Computed values

| Crystal | Space group | Method | Remark | Result | experiment |
|---|---|---|---|---|---|
| SiC | F-43m, No. 216 | DFT (r2SCAN) | - | lattice constant a 4.355 Å | a = 4.35 Å (fcc) |
| electron-impact fragmentation of SnF(OH) gas into the positive ion SnF⁺ and the negative ion OH⁻ | - | PBE0-D3(BJ)//ωB97X-D3(BJ) | not checked against measurements | thermochemical threshold energy at 0 K 9.71 eV | - |